formula	system	functional	remark	binding energy (positive if bound) relative to 2 separate atoms of interstitial F 5.0 Å into the amorphous InGaZnO4 (Fermi level at the VBM of amorphous InGaZnO4) [eV]	binding energy (positive if bound) relative to 2 separate atoms of interstitial F 5.0 Å into the amorphous InGaZnO4 (Fermi level at mid-gap of amorphous InGaZnO4) [eV]
V_O + 2 F near the a-HfO2/a-InGaZnO4 interface	d_int = 2.0 Å (in a-InGaZnO4, from interface #2)	r2SCAN meta-GGA	one site in one model; a nearby site is lower; a lower state of another sort isn't counted; a lower structure may be missing; the defect moves or rebonds away from this site; not checked against measurements	3.28	1.77